{"formula": "BaSi₇P₁₀", "sg": "No. 1", "case": "+0.8% biaxial strain in the (001) plane", "xc": "PET-OMat-S (machine-learned potential)", "cell volume per atom [Å³ per atom]": 21.0}
{"formula": "HfAg₃NaS₄", "sg": "No. 111", "xc": "PET-MAD-S 1.6 (machine-learned potential)", "cell volume per atom [Å³ per atom]": 25.2}
{"formula": "CoMn₂Si₃", "sg": "No. 65", "case": "+4.5% uniaxial strain along [100]", "xc": "r2SCAN", "cell volume per atom [Å³ per atom]": 13.7}
{"formula": "PtPbF₆", "sg": "No. 166", "xc": "BEEF-vdW", "cell volume per atom [Å³ per atom]": 14.9}
{"formula": "WTaC₂", "sg": "No. 44", "xc": "HISS", "cell volume per atom [Å³ per atom]": 10.7}
{"formula": "CsBS₂", "sg": "No. 71", "xc": "PET-OMat-S (machine-learned potential)", "cell volume per atom [Å³ per atom]": 27.4}
{"formula": "BaRh2Ge2", "sg": "I4/mmm", "xc": "r2SCAN", "cell volume per atom [Å³ per atom]": 21.4}
{"formula": "In3GaSe4", "sg": "P3m1", "case": "-1.6% uniaxial strain along [11-20]", "xc": "PET-OMat-S+D3(BJ) (machine-learned potential)", "cell volume per atom [Å³ per atom]": 27.8}
{"formula": "BiTlCl₆", "sg": "No. 166", "xc": "r2SCAN", "cell volume per atom [Å³ per atom]": 33.1}
{"formula": "Mg₂SiS₄", "sg": "No. 164", "case": "-1% uniaxial strain along [11-20]", "xc": "PBEsol", "cell volume per atom [Å³ per atom]": 19.6}
{"formula": "Cd₄S₃Se", "sg": "No. 6", "xc": "CHGNet 0.3.0+D3(BJ) (machine-learned potential)", "cell volume per atom [Å³ per atom]": 26.1}
{"formula": "ZrIrSi", "sg": "Pnma", "xc": "vdW-DF2", "cell volume per atom [Å³ per atom]": 17.2}